Relaxed structures from a DFT study of a Si dangling bond (backed by two O and one Ge) near the interface of SiO2 on Ge(001)

They can include metastable forms and reference structures, such as a clean host or a free molecule. Learned potentials proposed many of the starting structures, and made any amorphous part.

A reaction's end (Ge96H6NO71Si30, net moment 1 μB), relaxed in r2SCAN:
204
Lattice="11.3532 0 0 0 11.3532 0 -0.0758 -0.4005 28.642" pbc="T T T"
O 7.96 8.053 0.193
O 11.264 5.874 0.343
O 5.731 11.199 0.379
Ge 9.932 10.208 0.726
Ge 10.308 4.456 0.896
Ge 6.849 6.855 0.907
Ge 3.685 3.728 1.048
Ge 6.733 1.137 1.079
Ge 2.037 1.888 1.083
Ge 4.542 10.08 1.064
Ge 1.168 6.832 1.199
Ge 8.438 5.474 2.178
Ge 11.223 8.616 2.22
Ge 0.085 2.78 2.282
Ge 8.465 11.316 2.32
Ge 2.881 -0.014 2.368
Ge 5.487 2.754 2.378
Ge 5.587 8.344 2.387
Ge 2.718 5.465 2.46
Ge 9.828 7.046 3.604
Ge 9.924 1.385 3.686
Ge 7.041 4.133 3.693
Ge 7.11 9.779 3.733
Ge 1.372 9.9 3.688
Ge 4.152 6.959 3.78
Ge 4.247 1.298 3.897
Ge 1.334 4.12 3.911
Ge 11.307 -0.069 5.124
Ge 8.46 2.736 5.122
Ge 5.631 5.553 5.139
Ge 11.227 5.627 5.13
Ge 2.726 8.416 5.128
Ge 8.486 8.374 5.159
Ge 5.683 11.192 5.189
Ge 2.789 2.702 5.267
Ge 1.345 1.294 6.618
Ge 7.084 1.297 6.578
Ge 4.232 4.15 6.604
Ge 9.843 4.185 6.556
Ge 1.328 7.004 6.573
Ge 7.039 6.973 6.565
Ge 4.186 9.8 6.558
Ge 9.908 9.825 6.551
Ge 5.635 2.699 7.993
Ge 11.274 2.753 7.962
Ge 2.766 5.563 7.968
Ge 8.435 5.562 8
Ge 5.602 8.376 7.959
Ge 11.284 8.407 8.008
Ge 2.769 11.211 7.991
Ge 8.478 11.217 7.976
Ge 4.198 1.275 9.401
Ge 9.884 1.312 9.37
Ge 1.36 4.136 9.402
Ge 7.043 4.127 9.418
Ge 4.197 6.968 9.388
Ge 9.86 6.976 9.426
Ge 1.356 9.817 9.429
Ge 7.021 9.797 9.372
Ge 11.281 -0.082 10.805
Ge 2.767 2.681 10.811
Ge 8.463 2.684 10.8
Ge 5.601 5.537 10.807
Ge 11.29 5.538 10.819
Ge 2.796 8.388 10.799
Ge 8.413 8.395 10.817
Ge 5.603 11.19 10.804
Ge 7.045 1.245 12.196
Ge 4.208 4.09 12.215
Ge 9.893 4.072 12.225
Ge 1.384 6.98 12.195
Ge 6.996 6.971 12.244
Ge 9.819 9.878 12.19
Ge 1.354 1.286 12.274
Ge 4.191 9.789 12.258
Ge 11.299 8.488 13.497
Ge 5.648 2.639 13.602
Ge 2.796 5.52 13.593
Ge 8.437 5.496 13.562
Ge 2.744 -0.176 13.683
Ge 8.396 -0.131 13.706
Ge 11.283 2.671 13.717
Ge 5.563 8.361 13.707
Ge 9.926 6.976 14.793
Ge 4.191 1.26 15.039
Ge 7.073 4.055 15.006
Ge 1.335 4.197 15.064
Ge 4.13 6.938 15.115
Ge 1.341 9.747 15.118
Ge 6.973 9.768 15.147
Ge 9.84 1.257 15.165
Ge 0.379 6.169 16.191
Ge 3.045 2.988 16.294
Ge 5.471 5.283 16.337
Ge 8.706 8.441 16.255
Ge 8.795 3.054 16.428
Ge 2.226 7.84 16.356
Ge 5.54 -0.125 16.529
Ge 11.002 10.894 16.499
H 9.872 4.128 16.586
O 4.213 4.176 16.923
O 9.948 9.526 16.867
O 6.668 0.952 17.38
O 8.289 7.598 17.747
O 2.459 2.301 17.837
O 6.436 5.664 17.798
O 10.881 6.051 17.765
H 2.508 8.165 17.822
O 4.601 10.445 17.85
O 8.389 2.711 18.135
O 5.735 8.105 18.101
O 11.283 -0.004 18.206
Si 6.943 7.065 18.432
Si 7.073 1.911 18.616
O 1.321 4.508 18.721
Si 5.188 9.38 18.921
O 5.891 2.932 18.995
Si 2.238 3.246 19.119
Si 0.191 5.572 19.147
O 8.975 10.521 19.373
Si 10.579 10.715 19.519
O 3.584 3.868 19.735
O 6.413 9.988 19.76
O 0.87 6.842 19.899
O 11.148 9.241 19.866
O 7.333 1.082 19.976
O 7.266 7.008 20.043
O 4.079 8.85 19.958
O 10.44 4.871 20.084
Si 5.11 3.692 20.157
Si 7.655 10.878 20.22
O 1.575 2.399 20.331
O 5.631 5.169 20.472
O 10.877 0.338 20.778
Si 0.557 8.171 20.759
Si 6.911 5.858 21.13
O 9.578 2.602 21.204
Si 9.611 4.215 21.285
O 8.114 4.792 21.267
O 1.914 8.844 21.348
Si 3.456 8.363 21.353
O 3.427 6.738 21.481
O 5.197 2.937 21.595
O 1.703 4.527 21.847
O 7.874 10.625 21.798
Si 10.477 1.429 21.887
Si 1.64 2.879 21.877
O 11.097 7.679 22.088
Si 2.714 5.658 22.463
O 0.392 2.152 22.58
O 6.524 6.378 22.635
O 4.274 9.038 22.582
O 2.924 2.39 22.713
O 10.358 4.587 22.688
Si 4.291 3.23 22.904
O 9.701 0.666 23.088
Si 8.216 0.056 23.163
O 3.906 4.794 23.155
O 7.213 1.295 23.424
O 1.81 6.557 23.476
Si 0.416 7.389 23.532
O 4.926 0.093 23.6
Si 4.426 9.946 23.911
Si 9.954 5.115 24.14
O 8.366 5.308 24.124
Si 7.103 6.291 24.146
O 5.099 2.682 24.173
Si 5.835 1.252 24.259
O 0.637 8.802 24.278
O 10.709 6.531 24.415
O 8.03 10.346 24.37
O 7.647 7.757 24.559
O 2.973 10.098 24.585
O 5.57 9.314 24.894
Si 7.173 9.2 25.104
Si 1.683 9.473 25.305
O 10.276 4.146 25.4
O 6.17 5.72 25.364
O 6.144 1.006 25.836
H 10.107 7.624 26.021
O 8.346 2.456 26.074
O 0.873 10.586 26.166
O 2.221 8.295 26.276
Si 9.26 3.688 26.582
O 7.634 9.241 26.669
Si 6.931 2.058 26.786
Si 6.57 5.001 26.784
H 9.119 6.536 26.77
O 6.081 3.458 26.868
O 8.227 4.959 26.899
N 9.694 7.386 26.926
H 10.442 7.048 27.544
Si 8.591 8.607 27.793
Si 0.863 10.895 27.767
O 10.009 3.302 27.94
Si 2.48 8.378 27.868
O 1.732 0.871 28.043
O 5.999 5.824 28.051
O 7.276 1.474 28.23
O 3.98 8.851 28.199
H 3.962 3.72 28.262
O 10.77 -0.279 28.463
O 2.102 6.945 28.47
O 1.478 9.536 28.46

A reaction's end (Ge96H6NO71Si30, net moment 1 μB), relaxed in r2SCAN:
204
Lattice="11.3532 0 0 0 11.3532 0 -0.0758 -0.4005 28.642" pbc="T T T"
O 7.799 8.186 0.12
O 0.124 5.588 0.349
O 5.679 11.182 0.417
Ge 9.779 10.289 0.612
Ge 10.317 4.358 0.89
Ge 6.887 6.875 0.861
H 10.02 7.733 0.99
Ge 6.694 1.121 1.074
Ge 2.018 1.84 1.11
Ge 3.655 3.689 1.076
Ge 4.512 10.029 1.071
Ge 1.186 6.75 1.185
Ge 11.015 8.441 2.044
Ge 8.474 5.487 2.156
Ge 8.437 -0.027 2.345
Ge 0.062 2.717 2.32
Ge 5.459 2.725 2.389
Ge 5.593 8.296 2.379
Ge 2.855 11.282 2.38
Ge 2.738 5.446 2.485
Ge 1.298 9.825 3.627
Ge 9.901 1.351 3.722
Ge 7.039 4.123 3.652
Ge 9.824 6.974 3.672
Ge 7.093 9.752 3.723
Ge 4.167 6.929 3.796
Ge 4.225 1.255 3.9
Ge 1.323 4.097 3.909
Ge 8.451 2.741 5.125
Ge 5.652 5.53 5.144
Ge 2.708 8.392 5.11
Ge 11.299 11.236 5.12
Ge 11.235 5.59 5.174
Ge 8.473 8.356 5.168
Ge 5.675 11.162 5.192
Ge 2.78 2.678 5.263
Ge 1.338 1.264 6.609
Ge 7.074 1.281 6.569
Ge 4.234 4.124 6.594
Ge 9.836 4.16 6.578
Ge 1.338 6.981 6.584
Ge 7.037 6.957 6.577
Ge 4.169 9.775 6.551
Ge 9.898 9.799 6.556
Ge 5.642 2.691 7.997
Ge 11.277 2.729 7.966
Ge 2.789 5.552 7.975
Ge 8.442 5.558 8.014
Ge 5.597 8.363 7.962
Ge 11.293 8.396 8.013
Ge 2.772 11.2 7.99
Ge 8.481 11.213 7.976
Ge 4.202 1.266 9.398
Ge 9.885 1.302 9.375
Ge 1.367 4.124 9.394
Ge 7.047 4.121 9.422
Ge 4.205 6.959 9.4
Ge 9.868 6.969 9.432
Ge 1.361 9.81 9.431
Ge 7.022 9.791 9.366
Ge 11.292 -0.081 10.809
Ge 2.783 2.686 10.812
Ge 8.475 2.686 10.805
Ge 5.617 5.539 10.818
Ge 11.313 5.54 10.822
Ge 2.805 8.389 10.805
Ge 8.427 8.403 10.819
Ge 5.619 11.193 10.805
Ge 7.057 1.251 12.199
Ge 4.219 4.094 12.219
Ge 9.908 4.077 12.222
Ge 1.395 6.985 12.204
Ge 7.011 6.976 12.244
Ge 9.832 9.882 12.194
Ge 1.363 1.29 12.27
Ge 4.205 9.793 12.255
Ge 11.308 8.493 13.505
Ge 5.662 2.647 13.605
Ge 2.816 5.534 13.6
Ge 8.462 5.509 13.563
Ge 2.762 -0.165 13.677
Ge 8.422 -0.115 13.709
Ge 11.306 2.689 13.722
Ge 5.587 8.377 13.711
Ge 9.934 6.989 14.81
Ge 4.198 1.273 15.036
Ge 7.094 4.064 14.996
Ge 1.354 4.216 15.071
Ge 4.154 6.952 15.119
Ge 1.36 9.756 15.109
Ge 6.997 9.789 15.147
Ge 9.861 1.273 15.17
Ge 0.39 6.184 16.201
Ge 3.065 3.009 16.299
Ge 5.51 5.304 16.337
Ge 8.719 8.462 16.275
Ge 8.81 3.072 16.429
Ge 2.246 7.854 16.361
Ge 5.555 -0.108 16.516
Ge 11.039 10.912 16.502
H 9.889 4.142 16.585
O 9.991 9.534 16.839
O 4.238 4.202 16.899
O 6.654 1.005 17.347
O 2.466 2.326 17.832
O 6.503 5.675 17.777
O 10.864 6.057 17.754
O 8.291 7.668 17.785
H 2.53 8.191 17.822
O 4.615 10.433 17.809
O 8.382 2.735 18.125
O 5.711 8.073 18.115
O -0.015 -0.009 18.205
Si 6.956 7.078 18.457
Si 7.05 1.951 18.601
O 1.268 4.497 18.717
Si 5.193 9.382 18.905
O 5.874 2.981 18.966
Si 2.228 3.27 19.118
Si 0.161 5.585 19.153
O 8.985 10.619 19.305
Si 10.589 10.737 19.513
O 3.571 3.941 19.683
O 6.451 9.991 19.689
O 0.854 6.864 19.868
O 11.085 9.24 19.868
O 7.283 1.109 19.952
O 4.08 8.904 19.955
Si 5.087 3.736 20.133
O 10.405 4.916 20.102
O 7.281 7.011 20.063
Si 7.662 10.913 20.174
O 1.609 2.41 20.338
O 5.619 5.207 20.454
O 10.898 0.351 20.771
Si 0.531 8.182 20.751
O 9.586 2.608 21.159
Si 6.899 5.861 21.152
Si 9.589 4.22 21.298
O 8.082 4.771 21.268
Si 3.431 8.4 21.337
O 1.889 8.882 21.294
O 3.405 6.774 21.448
O 5.151 2.96 21.555
O 7.896 10.647 21.741
O 1.696 4.555 21.832
Si 10.475 1.445 21.873
Si 1.637 2.907 21.884
O 11.097 7.669 22.081
Si 2.709 5.692 22.446
O 0.385 2.173 22.568
O 4.224 9.076 22.575
O 2.91 2.43 22.74
O 10.317 4.559 22.712
O 6.501 6.354 22.654
Si 4.285 3.265 22.892
Si 8.199 0.073 23.124
O 9.682 0.693 23.064
O 3.909 4.832 23.125
O 7.18 1.301 23.366
O 1.822 6.589 23.466
Si 0.409 7.392 23.536
O 4.867 0.137 23.567
Si 4.375 9.989 23.905
O 5.116 2.72 24.143
O 8.355 5.336 24.147
Si 5.814 1.268 24.223
Si 9.936 5.11 24.172
Si 7.085 6.307 24.177
O 0.625 8.82 24.25
O 7.994 10.362 24.312
O 10.729 6.503 24.402
O 7.577 7.799 24.522
O 2.929 10.128 24.592
O 5.526 9.369 24.874
Si 7.13 9.242 25.083
Si 1.642 9.484 25.307
O 10.245 4.123 25.419
O 6.165 5.728 25.401
O 6.117 1.001 25.797
H 9.832 7.648 25.827
O 8.317 2.427 26.073
O 0.843 10.603 26.173
O 2.189 8.307 26.275
Si 9.225 3.667 26.601
O 7.575 9.336 26.636
Si 6.893 2.044 26.767
Si 6.564 4.974 26.806
N 9.755 7.7 26.829
O 6.032 3.436 26.851
O 8.194 4.895 26.962
H 10.308 6.986 27.278
Si 8.575 8.567 27.651
Si 0.822 10.886 27.773
Si 2.427 8.373 27.867
O 9.969 3.212 27.951
O 1.721 0.846 28.073
O 5.969 5.753 28.101
O 7.212 1.447 28.219
O 3.929 8.853 28.201
H 3.933 3.663 28.289
O 10.743 -0.221 28.484
O 2.106 6.93 28.481
O 1.421 9.523 28.474

A reaction's end (Ge96H6NO71Si30, net moment 1 μB), relaxed in r2SCAN:
204
Lattice="11.3532 0 0 0 11.3532 0 -0.0758 -0.4005 28.642" pbc="T T T"
O 11.307 5.798 0.328
O 5.729 11.192 0.384
Ge 6.954 6.86 0.809
Ge 9.831 10.184 0.8
Ge 10.31 4.423 0.887
Ge 3.661 3.716 1.022
Ge 6.722 1.142 1.074
Ge 2.018 1.867 1.081
Ge 4.546 10.07 1.072
Ge 1.157 6.809 1.172
Ge 8.46 5.48 2.164
Ge 11.201 8.587 2.212
Ge 0.086 2.773 2.296
Ge 5.683 8.35 2.324
Ge 2.878 -0.028 2.367
Ge 8.443 0.009 2.379
Ge 5.471 2.763 2.357
Ge 2.73 5.471 2.44
Ge 9.831 7.029 3.616
Ge 9.939 1.399 3.717
Ge 7.041 4.137 3.67
Ge 4.21 6.961 3.722
Ge 1.362 9.883 3.672
Ge 7.115 9.786 3.754
Ge 4.246 1.297 3.886
Ge 1.349 4.127 3.903
Ge 8.458 2.751 5.125
Ge 5.641 5.55 5.127
Ge 11.24 5.62 5.135
Ge 2.754 8.405 5.086
Ge 11.313 11.27 5.129
Ge 8.492 8.368 5.166
Ge 5.673 11.193 5.194
Ge 2.793 2.7 5.262
Ge 1.35 1.29 6.616
Ge 7.085 1.299 6.575
Ge 4.239 4.148 6.596
Ge 9.846 4.189 6.563
Ge 1.353 7.003 6.557
Ge 7.039 6.968 6.566
Ge 4.18 9.794 6.552
Ge 9.913 9.818 6.556
Ge 5.637 2.699 7.992
Ge 11.273 2.745 7.962
Ge 2.772 5.557 7.964
Ge 8.437 5.562 8.007
Ge 5.598 8.372 7.957
Ge 11.299 8.399 8.001
Ge 2.769 11.205 7.992
Ge 8.476 11.213 7.974
Ge 4.199 1.271 9.4
Ge 9.881 1.306 9.371
Ge 1.361 4.13 9.398
Ge 7.043 4.125 9.422
Ge 4.196 6.962 9.39
Ge 9.868 6.974 9.427
Ge 1.356 9.812 9.432
Ge 7.019 9.792 9.371
Ge 11.274 -0.09 10.806
Ge 2.765 2.675 10.812
Ge 8.46 2.677 10.803
Ge 5.598 5.533 10.813
Ge 11.291 5.529 10.821
Ge 2.792 8.38 10.804
Ge 8.411 8.388 10.816
Ge 5.602 11.185 10.806
Ge 7.04 1.241 12.203
Ge 4.204 4.085 12.219
Ge 9.891 4.064 12.228
Ge 1.379 6.972 12.201
Ge 9.813 9.87 12.193
Ge 1.347 1.28 12.273
Ge 6.994 6.968 12.251
Ge 4.189 9.782 12.261
Ge 11.286 8.475 13.503
Ge 5.64 2.634 13.612
Ge 2.792 5.513 13.603
Ge 8.432 5.485 13.565
Ge 2.734 -0.187 13.679
Ge 8.391 -0.139 13.711
Ge 11.277 2.661 13.723
Ge 5.559 8.358 13.719
Ge 9.91 6.966 14.806
Ge 4.172 1.252 15.036
Ge 7.072 4.048 15.016
Ge 1.326 4.19 15.073
Ge 4.127 6.931 15.128
Ge 1.336 9.732 15.116
Ge 9.835 1.242 15.173
Ge 6.968 9.77 15.162
Ge 0.362 6.158 16.203
Ge 3.035 2.981 16.301
Ge 8.688 8.429 16.275
Ge 8.787 3.035 16.439
Ge 5.474 5.277 16.353
Ge 2.215 7.827 16.365
Ge 5.517 -0.124 16.532
Ge 10.998 10.87 16.499
H 9.869 4.102 16.602
O 4.216 4.161 16.914
O 9.952 9.496 16.873
O 6.595 0.99 17.395
O 6.423 5.652 17.828
O 10.848 6.033 17.77
O 8.258 7.608 17.778
H 2.49 8.162 17.83
O 4.574 10.426 17.837
O 2.455 2.308 17.852
O 8.376 2.689 18.145
O 5.693 8.077 18.129
O 11.292 -0.038 18.208
Si 6.918 7.058 18.465
Si 7.036 1.932 18.631
O 1.252 4.472 18.76
Si 5.154 9.372 18.922
O 5.897 2.995 19.023
Si 2.232 3.252 19.135
Si 0.139 5.56 19.164
O 8.94 10.568 19.331
Si 10.546 10.715 19.513
O 3.57 3.943 19.696
O 6.391 9.982 19.743
O 0.818 6.838 19.904
O 11.059 9.23 19.903
O 7.272 1.087 19.986
O 4.039 8.872 19.967
O 10.376 4.887 20.108
O 7.244 7.008 20.078
Si 5.077 3.732 20.173
Si 7.624 10.885 20.2
O 1.639 2.376 20.364
O 5.593 5.195 20.558
O 10.847 0.357 20.757
Si 0.499 8.162 20.771
O 9.535 2.607 21.222
Si 6.885 5.884 21.192
Si 9.567 4.221 21.319
O 8.07 4.799 21.326
O 1.857 8.85 21.337
Si 3.401 8.376 21.351
O 3.381 6.752 21.486
O 5.107 2.925 21.583
O 7.868 10.608 21.771
Si 10.445 1.43 21.881
Si 1.629 2.874 21.905
O 1.686 4.523 21.852
O 11.062 7.657 22.111
Si 2.69 5.66 22.471
O 0.36 2.152 22.571
O 4.2 9.058 22.588
O 10.325 4.583 22.717
O 6.52 6.432 22.696
O 2.88 2.408 22.803
Si 4.26 3.239 22.926
Si 8.195 0.038 23.14
O 9.683 0.643 23.079
O 3.891 4.809 23.162
O 7.194 1.28 23.387
O 1.783 6.544 23.494
O 4.887 0.119 23.569
Si 0.388 7.367 23.551
Si 4.37 9.984 23.899
Si 5.825 1.255 24.236
O 5.114 2.698 24.168
Si 9.927 5.101 24.177
O 8.346 5.335 24.164
Si 7.075 6.304 24.221
O 0.62 8.787 24.287
O 7.995 10.324 24.342
O 10.685 6.518 24.448
O 2.921 10.162 24.587
O 7.595 7.768 24.695
O 5.506 9.344 24.883
Si 7.099 9.246 25.137
Si 1.666 9.475 25.304
O 10.256 4.113 25.412
O 6.14 5.693 25.413
O 6.143 0.968 25.804
H 9.604 7.598 25.804
O 8.35 2.405 26.067
O 0.782 10.525 26.184
O 2.24 8.312 26.267
H 10.496 8.874 26.293
Si 9.24 3.656 26.598
N 9.92 8.101 26.641
O 7.524 9.408 26.707
Si 6.93 2.013 26.768
Si 6.56 4.939 26.816
O 6.057 3.394 26.851
O 8.198 4.886 26.926
H 10.533 7.451 27.14
Si 8.534 8.696 27.742
Si 0.801 10.855 27.791
O 10 3.243 27.949
Si 2.478 8.371 27.867
O 1.648 0.845 28.05
O 5.951 5.687 28.124
O 7.28 1.423 28.211
H 3.932 3.685 28.23
O 3.973 8.845 28.208
O 2.087 6.932 28.442
O 8.01 7.351 28.383
O 10.689 -0.368 28.45
O 1.46 9.512 28.467

A reaction's end (Ge96H6NO71Si30, net moment 1 μB), relaxed in r2SCAN:
204
Lattice="11.3532 0 0 0 11.3532 0 -0.0758 -0.4005 28.642" pbc="T T T"
O 10.923 0.012 0.028
O 8.061 8.25 0.071
O 0.073 5.703 0.387
O 5.749 11.166 0.425
Ge 7.03 7.014 0.819
Ge 10.342 4.388 0.879
Ge 10.079 10.01 0.884
Ge 6.795 1.078 1.095
Ge 2.07 1.832 1.138
Ge 3.762 3.635 1.099
Ge 4.588 10.02 1.107
Ge 1.281 6.745 1.161
Ge 8.528 5.537 2.138
Ge 0.114 2.741 2.313
Ge 0.054 8.488 2.334
Ge 8.552 11.252 2.345
Ge 5.572 2.688 2.427
Ge 5.708 8.33 2.412
Ge 2.942 11.291 2.414
Ge 2.826 5.423 2.459
Ge 9.974 1.341 3.717
Ge 7.119 4.15 3.66
Ge 9.918 6.999 3.656
Ge 4.255 6.922 3.781
Ge 1.484 9.845 3.77
Ge 7.168 9.781 3.78
Ge 4.301 1.263 3.938
Ge 1.39 4.109 3.905
Ge 8.537 2.754 5.126
Ge 5.72 5.532 5.158
Ge 11.302 5.596 5.173
Ge 2.861 8.386 5.184
Ge 8.558 8.362 5.179
Ge 5.742 11.175 5.241
Ge 0.022 11.252 5.156
Ge 2.837 2.689 5.277
Ge 1.406 1.279 6.641
Ge 7.148 1.305 6.586
Ge 4.291 4.132 6.61
Ge 9.912 4.167 6.594
Ge 1.406 6.985 6.594
Ge 7.113 6.959 6.587
Ge 4.274 9.779 6.623
Ge 9.967 9.805 6.579
Ge -0.014 2.737 7.995
Ge 5.697 2.697 8.015
Ge 2.84 5.551 7.997
Ge 8.505 5.556 8.029
Ge 0.005 8.398 8.032
Ge 5.691 8.358 8.006
Ge 2.833 11.203 8.021
Ge 8.541 11.221 7.995
Ge 4.255 1.272 9.425
Ge 9.939 1.309 9.396
Ge 1.42 4.129 9.427
Ge 7.098 4.125 9.438
Ge 4.258 6.963 9.417
Ge 7.091 9.796 9.404
Ge 9.921 6.973 9.451
Ge 1.412 9.816 9.455
Ge -0.019 -0.082 10.831
Ge 2.824 2.68 10.844
Ge 8.515 2.683 10.823
Ge 5.657 5.534 10.832
Ge 2.85 8.39 10.824
Ge 5.663 11.19 10.831
Ge -0.001 5.542 10.85
Ge 8.484 8.402 10.853
Ge 7.097 1.247 12.223
Ge 4.257 4.095 12.238
Ge 9.937 4.075 12.245
Ge 1.431 6.995 12.226
Ge 9.876 9.89 12.226
Ge 1.392 1.286 12.303
Ge 7.044 6.97 12.261
Ge 4.234 9.796 12.282
Ge -0.007 8.505 13.539
Ge 5.691 2.641 13.62
Ge 2.84 5.529 13.613
Ge 8.481 5.497 13.588
Ge 2.782 -0.171 13.716
Ge 8.451 -0.12 13.741
Ge 5.609 8.363 13.723
Ge -0.036 2.679 13.75
Ge 9.956 6.988 14.812
Ge 7.104 4.052 15.025
Ge 4.222 1.281 15.055
Ge 1.371 4.209 15.077
Ge 4.16 6.949 15.134
Ge 9.865 1.279 15.219
Ge 1.373 9.765 15.174
Ge 7.017 9.766 15.156
Ge 0.394 6.166 16.206
Ge 3.066 3.005 16.323
Ge 5.499 5.29 16.342
Ge 8.735 8.441 16.291
Ge 2.247 7.833 16.388
Ge 5.562 -0.137 16.507
Ge 8.787 3.058 16.499
Ge 11.027 10.921 16.568
H 9.861 4.125 16.692
O 4.215 4.216 16.943
O 9.983 9.532 16.862
O 6.671 0.923 17.388
O 10.825 6.034 17.735
O 2.402 2.297 17.824
O 6.527 5.674 17.75
O 8.331 7.642 17.807
O 4.585 10.401 17.77
H 2.527 8.129 17.856
O 5.769 8.095 18.085
O 8.315 2.711 18.187
O 11.215 -0.014 18.294
Si 6.977 7.067 18.448
Si 6.988 1.903 18.636
O 1.219 4.482 18.704
O 5.762 2.898 18.942
Si 5.13 9.346 18.879
Si 2.126 3.22 19.118
Si 0.059 5.514 19.143
O 8.829 10.587 19.368
Si 10.439 10.681 19.563
O 3.467 3.842 19.734
O 3.938 8.77 19.787
O 6.274 9.987 19.807
O 0.668 6.777 19.949
O 10.886 9.155 19.851
O 7.173 1.093 20.017
O 10.296 4.753 20.012
Si 5.006 3.69 20.108
O 7.255 6.966 20.06
O 1.442 2.385 20.323
O 5.535 5.184 20.308
Si 7.518 10.892 20.258
Si 0.361 8.141 20.758
O 10.773 0.236 20.864
Si 6.811 5.772 21.076
O 9.485 2.509 21.225
O 7.978 4.663 21.187
Si 3.28 8.392 21.205
O 1.742 8.87 21.176
Si 9.489 4.126 21.256
O 3.274 6.776 21.44
O 5.133 3.003 21.572
O 1.575 4.526 21.833
O 7.765 10.631 21.828
Si 1.53 2.875 21.873
Si 10.38 1.359 21.951
O 10.977 7.725 22.147
O 4.06 9.242 22.332
Si 2.579 5.684 22.432
O 0.309 2.11 22.596
O 10.236 4.564 22.634
O 6.354 6.175 22.581
O 2.851 2.413 22.665
Si 4.203 3.278 22.873
O 3.785 4.833 23.109
Si 8.082 0.037 23.222
O 9.586 0.622 23.162
O 7.098 1.298 23.452
O 1.696 6.58 23.457
O 4.758 0.188 23.599
Si 0.283 7.375 23.588
Si 4.201 10.033 23.731
Si 9.852 5.065 24.115
O 8.264 5.257 24.079
Si 7.003 6.24 24.071
O 5.012 2.753 24.15
O 7.476 7.771 24.218
Si 5.71 1.304 24.276
O 10.605 6.461 24.423
O 0.507 8.75 24.399
O 2.752 10.152 24.421
O 7.804 10.33 24.42
O 5.301 9.232 24.593
Si 6.872 9.09 24.915
O 10.198 4.052 25.331
Si 1.614 9.472 25.324
O 6.142 5.772 25.381
O 6.004 1.085 25.861
H 10.102 9.013 26.024
O 8.271 2.446 26.103
O 0.835 10.559 26.249
O 2.341 8.368 26.258
O 6.954 8.896 26.506
Si 9.217 3.681 26.571
H 9.956 7.481 26.634
Si 6.84 2.11 26.804
Si 6.597 5.063 26.791
N 9.726 8.454 26.778
O 6.039 3.537 26.889
O 8.235 4.965 26.892
Si 8.236 8.882 27.488
O 9.998 3.274 27.919
Si 2.551 8.342 27.857
H 8.34 10.287 27.938
Si 0.886 10.825 27.856
O 1.737 0.825 28.109
O 6.073 5.895 28.083
O 7.172 1.525 28.255
H 4.027 3.613 28.308
O 4.052 8.759 28.265
O 2.14 6.891 28.401
O 1.581 9.491 28.508
